Simulation summary

At the r2SCAN meta-GGA level, an In atom (bonded to 5 O and 1 H; to 5 O without the defect; 1.98 Å from the defect) at interstitial H (charge -1; as H on metal; nearest metals In at 1.9 Å, In at 2.0 Å, Ga at 3.2 Å, Ga at 3.3 Å and Ga at 3.4 Å) in am-InGaZnO<sub>4</sub> (remark: such values missed their lab check, which had only other elements; a learned potential made the glass; usually not the lowest form at this charge; includes a lasting rearrangement of the glass) shows a ¹¹⁵In nuclear quadrupole coupling constant (C_Q) of 244 MHz and an asymmetry parameter η of the electric field gradient tensor of 0.29.